At the rev-vdW-DF2 level, the (100) surface of YCo4Sn2Ge4 (I-42m) (9.8 Å film) (remark: doubtful: it includes the strain energy of another functional's geometry) shows a γ_surf of 1.6 J/m^2.

According to r2SCAN meta-GGA, Hf₃TiAu₄ (Fmm2, #42) (remark: doubtful: two programs disagree under PBEsol) has an average nearest-neighbor distance of 2.857 Å, a cell length a of 6.501 Å, a unit-cell edge length b of 9.354 Å and a c of 9.849 Å.